Calculated properties

r²SCAN with spin–orbit coupling predicts that conduction electrons in CaMgSn (Pnma) (remark: The undoped crystal's own electrons and holes change the coefficient by 10 μV/K or more up to 10²⁰ per cm³ at 300 K, up to 10²⁰ at 600 K and up to 10²⁰ at 900 K, and the second set's often at heavier doping and lower temperature too. Those values hang on the overlap, and on giving electrons and holes the same relaxation time. r2SCAN can close a real gap. HSE06 gives these bands no gap) has a Seebeck coefficient α for a doping density of 1e+18/cm³ at 600 K of -40 uV/K, a Seebeck coefficient α for a doping density of 1e+19/cm³ at 600 K of -46 uV/K, a Seebeck coefficient α for a doping density of 1e+20/cm³ at 600 K of -91 uV/K and a Seebeck coefficient α for a doping density of 1e+21/cm³ at 600 K of -87 uV/K.
HSE06 with spin–orbit coupling predicts that holes in CaAl2SiO6 (Cc) (remark: The holes are so heavy that they may hop rather than move in bands, which the calculation assumes) has a Seebeck coefficient α for a doping density of 1e+18/cm³ at 600 K of 849 uV/K, a Seebeck coefficient α for a doping density of 1e+19/cm³ at 600 K of 651 uV/K, a Seebeck coefficient α for a doping density of 1e+20/cm³ at 600 K of 452 uV/K and a Seebeck coefficient α for a doping density of 1e+21/cm³ at 600 K of 254 uV/K.
r²SCAN with spin–orbit coupling gives conduction electrons in cristobalite-type BAsO4 a Seebeck coefficient α for a doping density of 1e+18/cm³ at 600 K of -530 uV/K, a Seebeck coefficient α for a doping density of 1e+19/cm³ at 600 K of -333 uV/K, a Seebeck coefficient α for a doping density of 1e+20/cm³ at 600 K of -152 uV/K and a Seebeck coefficient α for a doping density of 1e+21/cm³ at 600 K of -43 uV/K.
r²SCAN with spin–orbit coupling gives conduction electrons in CsB3O5 (P2_12_12_1) a Seebeck coefficient α for a doping density of 1e+18/cm³ at 600 K of -506 uV/K, a Seebeck coefficient α for a doping density of 1e+19/cm³ at 600 K of -310 uV/K and a Seebeck coefficient α for a doping density of 1e+20/cm³ at 600 K of -134 uV/K.